Calculated properties

Crystal; Space group; Theory; Calculated bandgap energy [eV]
Zn3Ga4P6; C222; HSE06 hybrid DFT; 0.69
CoNi4Si8Zn2; R-3m, No. 166; GGA-PBEsol; 0.00
Pb4Lu2O7; P-42m; HSE06 hybrid DFT; 0.86
H6LaTh2; I4/mmm, No. 139; r2SCAN meta-GGA; 0.00